DFT results

α-cristobalite SiO2(101) with 4.9 single silanols per nm², surface O atom (bonded to Si, and to Si of the adsorbate; level with the adsorbate-free surface's top heavy atom) beside the adsorbed product of the step O-SiH(NMe2)2* + H → O-SiH(NMe2)(NMeCH2)* + H2 (earlier: SiH(NMe2)3 binds at O-H and loses NMe2 as HNMe2), coverage 0.61 per nm²
functional: PBEsol ΔSCF on r2SCAN+rVV10 geometries
remark: its lab check passed, but had no case like this; the product may have lower forms
core-level O 1s binding energy (from the vacuum level of the adsorbate-free surface, calibrated to one measured line): 537.62 eV
core-level O 1s binding-energy shift (relative to the substrate's own line): -0.32 eV